Simulation summary

Formula & Space group & Case & Theory & Result \\
\hline
Lu₆O₃N₂ & C2/m, #12 & (100) in-plane biaxial strain of -1.5% & r²SCAN & electronic density of states near the Fermi level (within about 0.4 eV) 0.320 states/eV per atom; mean in-plane stress (negative in compression) -4.943 GPa \\
ScAu2Sn & R-3m & - & r²SCAN & electronic density of states near the Fermi level (within about 0.4 eV) 0.348 states/eV per atom \\
TaGe₂ & Pnma, #62 & - & r2SCAN-L & electronic density of states near the Fermi level (within about 0.4 eV) 0.456 states/eV per atom \\
Ta₂NbTe₄ & Pm, #6 & - & GGA-PBEsol & electronic density of states near the Fermi level (within about 0.4 eV) 0.401 states/eV per atom \\